When Y₄CTe₂ (space group #12) is calculated with r2SCAN+rVV10, the single-crystal elastic constant C44 is 60.2 GPa, the single-crystal elastic constant C55 is 42.0 GPa, the single-crystal elastic constant C66 is 48.2 GPa, the single-crystal elastic constant C15 is 9.0 GPa, the single-crystal elastic constant C25 is -2.3 GPa and the single-crystal elastic constant C35 is -16.1 GPa.
We ran r2SCAN+U on cubic perovskite FeSrO₃ and found that its single-crystal elastic constant C11 is 285 GPa, its single-crystal elastic constant C12 is 104 GPa and its single-crystal elastic constant C44 is 111 GPa.
When Ag₆CaF₈ (space group #148) is calculated with r²SCAN (remark: elastically unstable), the single-crystal elastic constant C11 is 84.3 GPa, the single-crystal elastic constant C12 is 89.5 GPa, the single-crystal elastic constant C13 is 56.0 GPa, the single-crystal elastic constant C33 is 48.3 GPa, the single-crystal elastic constant C44 is 8.3 GPa and the single-crystal elastic constant C14 is 6.6 GPa.
We ran r²SCAN on RhNiY₂ (space group #225) and found that its single-crystal elastic constant C11 is 160 GPa, its single-crystal elastic constant C12 is 74.1 GPa and its single-crystal elastic constant C44 is 35.7 GPa.
We ran r²SCAN on In₂MnZr₆ (space group #189) and found that its single-crystal elastic constant C11 is 143 GPa, its single-crystal elastic constant C12 is 62.8 GPa, its single-crystal elastic constant C13 is 65.2 GPa, its single-crystal elastic constant C33 is 124 GPa and its single-crystal elastic constant C44 is 50.7 GPa.
We ran r²SCAN on NbCoIrZn (space group F-43m) and found that its single-crystal elastic constant C11 is 271 GPa, its single-crystal elastic constant C12 is 191 GPa and its single-crystal elastic constant C44 is 117 GPa.
When CuIn2SbO6 (space group R3) is calculated with r²SCAN, the single-crystal elastic constant C11 is 258 GPa, the single-crystal elastic constant C12 is 147 GPa, the single-crystal elastic constant C13 is 77.5 GPa, the single-crystal elastic constant C33 is 140 GPa, the single-crystal elastic constant C44 is 37.6 GPa and the single-crystal elastic constant C14 is -1.1 GPa.
When Zn₂Au₆Ag (space group #12) is calculated with r²SCAN, the single-crystal elastic constant C44 is 36.5 GPa, the single-crystal elastic constant C55 is 23.3 GPa, the single-crystal elastic constant C66 is 22.1 GPa, the single-crystal elastic constant C15 is 18.6 GPa, the single-crystal elastic constant C25 is 11.8 GPa and the single-crystal elastic constant C35 is -19.4 GPa.